Computed values

Compound	Space group	Case	Theory	Remark	Result	experiment
(40-43)-oriented Co surface	P63/mmc	unreconstructed, terrace ending in a close pair of planes, vicinal to (10-11), lowest-energy edge termination in PBEsol, whose least coordinated atom is Co with 8 neighbours	RPBE on rescaled PBEsol geometries	not checked against measurements	γ_surf 2.16 J/m2	Co (Fm-3m): mean surface energy = 1.95 J/m² (solid at melting point)
diffusion of oxygen along a Σ7 (321)[-111] symmetrical tilt grain boundary in face-centered cubic gold	-	-	r2SCAN	this method missed its lab check	relative stability of substitutional O (energy above the lowest-energy O state there) 0.14 eV; E(O_i) − E(most stable O state there) 0.00 eV	-
CH3OH* dissociation into CH3* and OH* on O-precovered Ir(111) (9.7 O/nm²)	-	1.03 nm² cell	rev-vdW-DF2	the barrier may be too high, as the path starts above the reactants' lowest state; the layer rearranges into a higher form than its reference, and a lower one may exist; the search may have missed a lower arrangement of the layer	length of the breaking C-O bond in the transition state 2.27 Å; rigid-slab imaginary frequency at the first-order saddle point, given as a positive number 404 cm⁻¹; Bader charge on the adsorbate in the transition state (net) -0.06 e; ΔZPE‡ (forward) -0.14 eV	-
wurtzite-structure AlN containing 8.33 at.% magnesium and 8.33 at.% zirconium relative to total cations	-	(0001) film at +1% biaxial strain, one quasi-random Al40Mg4Zr4N48 cell, uniform polarization reversal through the layered hexagonal structure	r2SCAN+rVV10	not checked against measurements	activation barrier for ferroelectric switching 256.7 meV per formula unit; ΔE between final and initial polarization states, E_final − E_initial, with dopants kept on their original sites 2.0 meV per formula unit; spontaneous polarization P_s (half the switched charge along c) 118.3 μC/cm2	-
Zr2Al2O7 in the amorphous state	-	reaction Zr-O + NH3 → Zr-NH2 + H-O of one molecule with one Zr-O bond, lowest found in a search over such bonds	rev-vdW-DF2 on r2SCAN+rVV10 geometries	the same calculation in r2SCAN+rVV10 missed its lab check on reaction energies; a learned potential made the glass; the search is unsure in glasses with a metal; the attacked bond doesn't fully break	reaction energy relative to the gas-phase molecule and the pristine glass (negative = exothermic) 0.78 eV	-
Ga2O3 in the amorphous state	-	Ga atom (bonded to 4 O and 1 H; to 5 O without the defect; 1.89 Å from the defect) at an O vacancy holding one H (charge -1; as H on metal; the missing O was bonded to 3 Ga; nearest metals Ga at 1.9 Å, Ga at 2.0 Å, Ga at 2.2 Å, Ga at 3.0 Å and Ga at 3.2 Å)	r2SCAN	such values missed their lab check; a learned potential made the glass; metals trap two of the electrons	⁷¹Ga C_Q -18.6 MHz; quadrupolar asymmetry 0.68	-
Si dangling bond (backed by two C and one N) with an added F near the nitrided SiO2/4H-SiC(11-20) interface	-	0.7 Å into the 4H-SiC from interface 2	HISS	one site in one model; the site was built around H, so may be tight; a lower structure may be missing; not checked against measurements	binding energy of F relative to a free F atom (positive if bound), charge state 0 before and after binding 6.62 eV; binding energy relative to an isolated F atom (positive if bound) with the Fermi level at the 4H-SiC valence band maximum 4.96 eV; energy released on binding a free F atom with the Fermi level in the middle of the 4H-SiC band gap 6.62 eV; binding energy with respect to free atomic fluorine for a Fermi level at the 4H-SiC conduction-band edge (positive means favourable) 6.17 eV	-
the product complex of the gas-phase abstraction SiH3N(CH3)2 + F → SiH2N(CH3)2 + HF	-	doublet	r2SCAN-D4//ωB97X-D3(BJ)	not checked against measurements	relative enthalpy at 298 K (vs. separated reactants) -237.7 kJ/mol	-
aminated m-HfO2(001) with 3.8 bridging NH2/nm² and 3.8 bridging OH/nm²	-	F atom (bonded to 2 Hf of the surface) of reacted WF6 (split into F5H2NW (with NH2 from the slab, on Hf and O) and F (on Hf)), coverage 0.95 per nm²	HSE06 ΔSCF on r2SCAN+rVV10 geometries	its lab check passed, but had no case like this; the surface is metastable, as it has a lower form; other products may be lower	binding energy E_b of the fluorine 1s level with respect to the vacuum level of the surface without adsorbates (calibrated to one measured line) 689.20 eV	-
4H-SiC	P63mc	C on Si's site next to F on C's site, 4H polytype, charge +2, spin 1/2, on the hexagonal site of Si and the quasi-cubic site of C, about Cs symmetry, nucleus: Si with 4 C at 1.89 to 1.97 Å, 3.16 Å from the atom with the most spin	DD-PBE0 on HSE06 geometries	the isotropic part lacks core polarization	isotropic part of the ²⁹Si hyperfine tensor -125 MHz; ²⁹Si anisotropic hyperfine parameter b (with A∥ = a + 2b) -5.11 MHz	-
bixbyite In2O3	Ia-3	Va_{In}-Hf_{In} associate, charge -1, spin 1/2, on the In site with 6 O at a mean 2.18 Å and the In site with 6 O at a mean 2.19 Å, about C1 symmetry, nucleus: In with 6 O at 2.06 to 2.30 Å, 2.3 Å from the atom with the most spin	PBEsol on HSE06 geometries	this charge is never the stable one; the isotropic part lacks core polarization	¹¹⁵In isotropic hyperfine constant -131 MHz; ¹¹⁵In dipolar hyperfine coupling T (A∥ = A_iso + 2T) -2.14 MHz	-
surface step P(CH3)3* → P(CH3)2* + CH3* on aluminum/copper-terminated θ-CuAl2(101)	-	-	optB88-vdW//rev-vdW-DF2	the same calculation in rev-vdW-DF2 missed its lab check	intrinsic activation energy of the surface step, from the adsorbed reactant 1.81 eV; apparent activation energy relative to the gas-phase reactant 0.59 eV	-
β-ZrF4(100) surface	-	ligand transfer F* + Al(CH3)3 → CH3* + AlF(CH3)2, which hands CH3 to a top Zr atom (originally bonded to 6 F; already with 1 CH3 in place of as many F), 1.54 nm² cell	ωB97M-V//r2SCAN+rVV10	r2SCAN+rVV10 missed its lab check on barriers; a lower path may exist; a more strongly bound state lies off this path; the product has a lower form	effective activation energy E_a,eff (largest uphill climb from any state to a later one, desorption included) 2.00 eV	-
cubic Y2O3	Ia-3	point defect N_{O}, net spin 0 μB at charge +1 and 1 μB at charge 0	HISS	one charge is never the lowest (negative U); the spin is unsure; this method missed its lab check	E(+1/0) - E_VBM 1.85 eV; E_CBM - E(+1/0) 4.57 eV	-
a-Ga-Zn-O (cation ratio Ga:Zn = 2:1)	-	O atom (bonded to 2 Ga and 1 Zn; 3.48 Å from the defect) at interstitial H (charge -1; as a hydroxyl; nearest metals Zn at 2.2 Å, Zn at 2.5 Å, Ga at 2.5 Å, Ga at 2.7 Å and Ga at 2.7 Å)	LAK on r2SCAN geometries	such values missed their lab check; a learned potential made the glass; the structure isn't a minimum in HSE06; metals trap two of the electrons; includes a lasting rearrangement of the glass	¹⁷O C_Q 4.83 MHz	-
bare Pd(111)	-	ordered monolayer of the carboxylic acid C7H6O2 (R-COOH → RCOO* + ½ H2, R = phenyl), 5.09 molecules per nm², 2 per cell	rev-vdW-DF2	not checked against measurements; r2SCAN+rVV10's magnetism here may be an artefact; without spin, though the layer may be magnetic	per-molecule reaction energy ΔE_r (from the uncoated surface and gaseous reactant, ΔE_r < 0 favorable) -0.65 eV; grafting energy per unit area from the vapour onto the ungrafted surface (negative = favourable) -3.3 eV/nm²	-